Calculated properties

At the r2SCAN level, ScNb3N4 in Pm-3m shows a shear modulus of 158 GPa and a Young's modulus of 403 GPa.